{"formula": "bond-breaking step N2H4* → NH2NH* + hydrogen adatom on molybdenum (321) with a preadsorbed (CH3)3CN density of 3.0 nm⁻²", "case": "1.67 nm² surface supercell", "xc": "r2SCAN+rVV10//rev-vdW-DF2", "remark": "the same calculation in rev-vdW-DF2 missed its lab check on clean surfaces' barriers; the layer has a lower arrangement that the search missed; the search may have missed a lower arrangement of the layer", "activation barrier relative to the adsorbed reactant [eV]": 0.61}
{"formula": "zincblende InP", "sg": "F-43m, no. 216", "case": "hydrogen-nitrogen pair (H_{i}–N_{P}), charge 0, spin 1/2, about C3v symmetry, nucleus: P with 4 In at 2.56 to 2.59 Å, 4.92 Å from the atom with the most spin, mean of 6 alike", "xc": "DD-PBE0 on HSE06 geometries", "local spin population from Voronoi analysis [electrons]": 0.007}
{"formula": "SiH2(OH)-SiH3 + CH3CO3H + HF in water, oxidation at the Si-Si bond (cluster model of silicon)", "case": "3 more explicit waters, c(etchant) = 1 mol/L, etchant preassembled, oxidation in multiple steps", "xc": "ωB97M-V/C-PCM//B3LYP-D4", "remark": "this method missed its lab check", "Δ‡G at 25 °C (greatest increase from the reactants or any preceding local minimum) [kJ/mol]": 90.3, "log10 of the per-bond transition state theory rate in s⁻¹ at 25 °C with 1 M preformed etchant complex": -3.0}
{"formula": "amorphous In-Ga-Zn oxide (In:Ga:Zn = 4:1:1)", "case": "In atom (neighbours O at 2.09, 2.13, 2.14 and 2.19 Å; H at 1.95 Å; nearest metal In at 3.15 Å; 1.95 Å from the defect) at an O vacancy holding two H (charge +2; as one H on metal and a hydroxyl; the missing O was bonded to 3 In and 1 Zn; nearest metals In at 2.1 Å, In at 2.3 Å, Zn at 2.3 Å, In at 2.6 Å and Ga at 3.3 Å)", "xc": "HSE06 on r2SCAN geometries", "remark": "such values missed their lab check, which had only other elements; a learned potential made the glass", "C_Q(¹¹⁵In) [MHz]": 299, "asymmetry η_Q of the quadrupole coupling tensor": 0.44}
{"formula": "amorphous In-Zn mixed oxide with a molar In-to-Zn ratio of 1:3", "case": "Zn atom (bonded to 5 O; 3.82 Å from the defect) at an O vacancy holding one H (charge -1; as H on metal; the missing O was bonded to 1 In and 3 Zn; nearest metals Zn at 1.9 Å, Zn at 2.0 Å, Zn at 2.1 Å, In at 2.2 Å and Zn at 3.1 Å)", "xc": "LAK on r2SCAN geometries", "remark": "such values missed their lab check; a learned potential made the glass; it may ionize in a larger cell; metals trap two of the electrons, and in HSE06 such forms are almost never as stable as charge +1", "C_Q(⁶⁷Zn) [MHz]": 25.5}
{"formula": "diamond(100)-(2×1), with one H on each dimer atom", "case": "O atom (in OH; bonded to H, and to C of the surface) of reacted atomic O (turned into OH (with H from the slab, on C)), at a coverage of 0.99/nm²", "xc": "PBEsol ΔSCF on r2SCAN+rVV10 geometries", "remark": "other products may be lower", "binding energy E_b of the oxygen 1s level with respect to the vacuum level of the surface without adsorbates (calibrated to one measured line) [eV]": 536.75}
{"formula": "Te-site-doped 2H-MoTe2 (P63/mmc) with an atomic ratio Br/(Te + Br) of 1.56% (4.1×10²⁰ cm⁻³)", "case": "bulk layered material, dopants in the neutral charge state, periodically repeated, pristine-host r2SCAN+rVV10 cell, 3m point symmetry at the dopant site, without SOC", "xc": "LAK on r2SCAN+rVV10 geometries", "remark": "not checked against measurements; another form is close in energy, and other methods may prefer it; the sampled k-points may miss some valleys", "E_F − E_C (undoped host with the same number of electrons in jellium) [eV]": 0.106}
{"formula": "α-Al2O3", "sg": "R-3c", "case": "C on Al's site next to Ga on Al's site, in its lowest form at each charge", "xc": "DD-r2SCAN", "remark": "not checked against measurements", "Ω_rel for q = +3 with E_F at the valence-band maximum [Å³]": 8.5, "relaxation volume ΔV_rel of the +3 charge state, Fermi energy at the conduction band edge [Å³]": 32.6}
{"formula": "one Nb atom on free-standing monolayer 1H-MoSe2 with one Se vacancy in the upper face", "xc": "RPBE on r2SCAN+rVV10 geometries", "remark": "the same calculation in r2SCAN+rVV10 missed its lab check; the highest hop lies on one face, not in the crossing", "transition-state energy relative to the isolated atom, for passage through the sheet [eV]": -1.25, "energy relative to an adatom on the pristine sheet at the transition state for passing through [eV]": 0.45}
{"formula": "Al3Ni2", "sg": "P-3m1, no. 164", "case": "nitrogen trapped by the aluminum vacancy, most stable of the nonequivalent Al vacancy sites, N neighboring 4 Al, one Ni displaced from its regular site to a lattice site of Al", "xc": "r2SCAN+rVV10 on rescaled r2SCAN geometries", "remark": "not checked against measurements; the lowest interstitial has a host atom off its site, which may take a high barrier to reach; in the undisturbed crystal it would dissolve less, bind to vacancies more strongly and perhaps move faster; includes the vacancy's move to another kind of site", "vacancy trapping energy of interstitial nitrogen neglecting zero-point energy (positive when trapping is favorable) [eV]": 0.92, "N–vacancy binding energy (relative to interstitial N, positive for attraction, with r2SCAN ZPE correction) [eV]": 0.91}
{"formula": "normal As-As bond close to the interface between Al2O3 and the As-terminated In0.5Ga0.5As(001) surface", "case": "1.2 Å into the In0.5Ga0.5As from interface 1, the upper As-terminated (001) face of In0.5Ga0.5As against Al2O3, total charge 0, reaction: among the atoms of As-As + HCl, a step that breaks As-As and As-H and forms As-As and As-H", "xc": "r2SCAN", "remark": "one path at one site in one model; a more direct path may be much lower; only H's modes are counted, with one too many at the saddle; not checked against measurements", "zero-point vibrational energy (ZPVE) correction to the forward barrier height, with H [eV]": -0.099, "ΔZPE of the forward barrier for D [eV]": -0.070, "ΔE_ZPE,rev (H) [eV]": -0.103, "zero-point vibrational energy correction to the reverse activation barrier, deuterium isotope [eV]": -0.073, "ΔE_ZPE (reaction, H) [eV]": 0.004, "ΔZPE of reaction for D [eV]": 0.003}
{"formula": "GaAs", "sg": "F-43m, no. 216", "case": "Ga-site Si at a perfect 60° dislocation with Ga core, Burgers vector 1/2⟨110⟩, line along ⟨110⟩, glide plane (111), core structure: glide set, with a 5/7 ring and a single period, one defect per 16.0 Å of line", "xc": "r2SCAN", "shortest interatomic distance to Si at the core in charge state -1 [Å]": 2.34, "q_Löwdin(Si) at the dislocation core, defect charge q = -1 [e]": 0.13, "distance of the lowest-energy site from the dislocation core centre, charge state -1 [Å]": 1.0, "percentage excess in Voronoi volume, in the pristine core, at its preferred site in charge state -1 [%]": 16.6}